First-principles data

When D022 zirconium trialuminide is calculated with optB88-vdW, the electronic density of states near the Fermi level (within about 0.2 eV) is 0.355 states/eV per atom, the ⟨vF⟩ is 5.832 10⁵ m/s, the Hill shear modulus is 76.94 GPa, the VRH Young's modulus is 181.7 GPa, the elastic constant C11 is 176.8 GPa and the elastic constant C12 is 80.42 GPa. In experiments on ZrAl3 (tetragonal, I4/mmm), the Young's modulus is 196 GPa.